tetragonal LiAlSi in P4/nmm, tetragonal, type: half-Heusler by the relaxation of a second structure type (PBEsol) => [V(half-Heusler) − V(initial)]/V(initial) -1.9 %, calculated Eg^KS(half-Heusler) − Eg^KS(initial phase) 0.00 eV